When K2OsRuF12 in C2, no. 5 is calculated with GGA-PBEsol (remark: doubtful: a missing or small moment may come from starting with too little spin, or none), the density of states within about 0.4 eV of the Fermi level is 1.048 states/eV per atom.
We ran r²SCAN+SOC on HfTi3SiC2 in Cmcm, no. 63 and found that its density of states within about 0.4 eV of the Fermi level is 0.434 states/eV per atom.
We ran r²SCAN on V2PdAgS4 in P312, no. 149 and found that its density of states within about 0.4 eV of the Fermi level is 0.505 states/eV per atom.
When HfTi2Fe3Rh3Ga3 in Imm2 is calculated with r²SCAN, the density of states within about 0.4 eV of the Fermi level is 0.257 states/eV per atom.
When In3Ga3N3PAs2 in P1, no. 1 (at 3 GPa) is calculated with r²SCAN, the density of states within about 0.4 eV of the Fermi level is 0.137 states/eV per atom.
We ran HSE06 on Mg3MoN3 in Cmcm, no. 63 (biaxial ε∥ = -0.8%, (001) plane) and found that its density of states within about 0.4 eV of the Fermi level is 0.067 states/eV per atom.
When Pd10InHgSe2 in I4/mmm, no. 139 (+2% (001) biaxial strain, out-of-plane dimension fixed) is calculated with OFR2, the density of states within about 0.4 eV of the Fermi level is 0.404 states/eV per atom.
When PuTl3 in Pm-3m, no. 221 is calculated with HSE06, the density of states within about 0.4 eV of the Fermi level is 1.014 states/eV per atom.
We ran WC on CaBiF6 in P3, no. 143 (remark: doubtful: the average over energy may be far from the value at the Fermi level itself, and can even change the other way) and found that its density of states within about 0.4 eV of the Fermi level is 0.307 states/eV per atom.
We ran r²SCAN+rVV10 on Pt3ZrTeSe7 in P3m1, no. 156 and found that its density of states within about 0.4 eV of the Fermi level is 0.230 states/eV per atom.
We ran r²SCAN on Ni9AlSn2 in P4/mmm, no. 123 and found that its density of states within about 0.4 eV of the Fermi level is 0.861 states/eV per atom.
We ran r²SCAN on Fe11Si in Cmmm, no. 65 (spin-unpolarized) and found that its density of states within about 0.4 eV of the Fermi level is 1.539 states/eV per atom and its energy relative to the ferromagnetic start is 756.4 meV per Fe atom.
When VRu2Ga in P42/mmc is calculated with WC (remark: doubtful), the density of states within about 0.4 eV of the Fermi level is 0.481 states/eV per atom.
We ran LDA on MnNi2As in P4/mmm, no. 123 (biaxial ε∥ = -2.4%, (001) plane) and found that its density of states within about 0.4 eV of the Fermi level is 0.665 states/eV per atom and its largest spin moment on one atom is 2.437 μB.
We ran N12 on Y3Sc2SiTe5 in C2/m, no. 12 (biaxial ε∥ = -0.8%, (010) plane) and found that its density of states within about 0.4 eV of the Fermi level is 0.310 states/eV per atom.
When FeNi2 in Pnma is calculated with r²SCAN, the density of states within about 0.4 eV of the Fermi level is 0.718 states/eV per atom, the spin polarisation near the Fermi level is -63.62 % and the largest spin moment on one atom is 2.996 μB.
When MnAl3 in P4_2/mnm, no. 136 (biaxial ε∥ = -0.8%, (001) plane) is calculated with MN15-L, the density of states within about 0.4 eV of the Fermi level is 0.485 states/eV per atom, the spin polarisation near the Fermi level is -13.46 % and the largest spin moment on one atom is 1.717 μB.
We ran r²SCAN on Zn5MnPt6 in Immm, no. 71 (remark: not the ground state) and found that its density of states within about 0.4 eV of the Fermi level is 0.230 states/eV per atom, its spin polarisation near the Fermi level is -2.35 %, its shear modulus (Hill average) is 71.80 GPa, its Young's modulus (Hill average) is 191.7 GPa, its largest spin moment on one atom is 4.146 μB and its Poisson's ratio (Hill average) is 0.335.
We ran SCAN+rVV10 on HfCo2Ga in P4_2/mmc, no. 131 and found that its density of states within about 0.4 eV of the Fermi level is 0.393 states/eV per atom, its spin polarisation near the Fermi level is 30.75 % and its largest spin moment on one atom is 0.901 μB.
We ran HSE06 on Ba7Y3S2 in Cmmm, no. 65 and found that its density of states within about 0.4 eV of the Fermi level is 1.265 states/eV per atom.
When Mn6C2O in P42/mnm is calculated with HSE06, the density of states within about 0.4 eV of the Fermi level is 0.349 states/eV per atom, the spin polarisation near the Fermi level is -1.90 % and the largest spin moment on one atom is 3.338 μB.
We ran HSE06 on HfZr2CrC4 in P-1, no. 2 (ordered, space group P-1) and found that its density of states within about 0.4 eV of the Fermi level is 0.191 states/eV per atom, its spin polarisation near the Fermi level is 51.72 % and its largest spin moment on one atom is 2.463 μB.
We ran r²SCAN+SOC on VMo3B4 in Cmc2_1, no. 36 (Cmc21 chemical order, 50% hetero-pairs) and found that its density of states within about 0.4 eV of the Fermi level is 0.492 states/eV per atom.
When NpNi2Sn2 in I4/mmm is calculated with GGA-PBEsol, the density of states within about 0.4 eV of the Fermi level is 2.017 states/eV per atom and the largest spin moment on one atom is 3.813 μB.